Compound & Symmetry & System & Method & Remark & Result & measured \\
\hline
MgHg3SeTe3 & P3m1 & - & r²SCAN & - & volume 33.7 Å³/atom & - \\
Ta$_{3}$Ga$_{4}$ & Immm & - & BEEF-vdW & - & volume 16.6 Å³/atom & - \\
Pt2Ni3Si4 & P3m1 & - & PET-OMat-S (machine-learned potential) & - & bulk modulus 148 GPa & - \\
C$_{4}$H$_{8}$N$_{10}$O$_{8}$ & P$\bar{1}$ & -1.6% isotropic strain within the (010) plane & ωB97X & - & calculated smallest direct gap 8.641 eV & - \\
InSe (indium(II) selenide) & Pm$\bar{3}$m & same cell size and shape as InTe & r²SCAN & - & calculated band gap 0.00 eV & unstrained InSe (rhombohedral, R3m): band gap = 1.32 eV (indirect) \\
HfIrSi & Pnma & - & MACE-MPA-0 (machine-learned potential) & - & volume 15.9 Å³/atom & - \\
Al$_{2}$Ga$_{2}$N$_{3}$As & P3m1 & uniaxially strained by -3.6% along [0001], zero transverse strain & HSE06 & - & calculated band gap 0.00 eV & - \\
Hf$_{2}$GeSiO$_{8}$ & I$\bar{4}$ & +0.5% isotropic strain within the (001) plane & HSE06@PBE & - & calculated smallest direct gap 6.659 eV & - \\
Li2Ga2Se3Te & C2 & - & r²SCAN & - & bulk modulus 37 GPa & - \\
BaSiO3 & R-3m & -1.5% biaxial strain in the (0001) plane & CHGNet 0.3.0 (machine-learned potential) & - & energy relative to the unstrained cell 5.398 meV/atom; mean in-plane stress, positive in tension -4.878 GPa & - \\
ZrCo$_{5}$ & Cmmm & - & EAM (force field) & without LO-TO splitting & highest zone-center phonon frequency 302 cm-1 & - \\
Ne & Fm-3m & at 4 GPa & PBEsol0 & - & calculated band gap 16.23 eV & Ne (solid, Fm-3m) at ambient pressure: band gap = 21.58 eV \\
Mg$_{3}$ZnSeS$_{2}$Te & Fmm2 & - & MS-PBEl & - & mean electron effective mass 0.23 m_e & - \\
MgCu2GeSe4 & I-42m & - & PBEsol & doubtful: the gap is so narrow that the bands may be crossed or inverted & calculated smallest direct gap 0.102 eV & - \\
monoclinic zinc tungsten oxide & - & +2% strain applied along the [001] axis & vdW-DF2 & - & calculated smallest direct gap 2.972 eV & - \\
In$_{4}$C$_{3}$ & R$\bar{3}$m & - & SevenNet-0 (machine-learned potential) & without LO-TO splitting & highest zone-center phonon frequency 565 cm-1 & - \\
CrPt$_{4}$CoP & P4/mmm & - & AM05 & doubtful: it includes the strain energy of another functional's geometry & formation energy -0.25 eV/atom & - \\
LaTlSe$_{2}$ & R$\bar{3}$m & - & WC & - & calculated band gap 1.64 eV & - \\
Sr3C & Cmme & at 0.5 GPa & r²SCAN & - & longest distance from Sr to its first shell of neighbours 4.479 Å; change in volume -3.753 % & - \\
Ti$_{5}$Pb$_{4}$ & I4/mmm & - & PBEsol & - & density 9.820 g/cm³; mean distance to the nearest neighbour 2.891 Å; lattice constant a 9.861 Å; lattice constant c 3.715 Å; mean distance from the Pb site to its 14 nearest neighbours 3.192 Å & - \\
ZrTiNi$_{2}$Ge$_{4}$ & P4mm & - & PBEsol & - & volume 15.0 Å³/atom & - \\
MgCdBeSnS$_{4}$ & I$\bar{4}$ & - & PBEsol & - & volume 22.3 Å³/atom & - \\
Zr$_{2}$SOH$_{2}$Br$_{2}$ & Pm & under +2.4% shear between [100] and [010] & DD-r2SCANH & - & calculated smallest direct gap 3.926 eV; median energy of the optical transitions 7.204 eV & - \\
LaAlTiO$_{5}$ & C2/c & - & DD-r2SCANH & - & calculated smallest direct gap 6.160 eV; median energy of the optical transitions 11.11 eV & - \\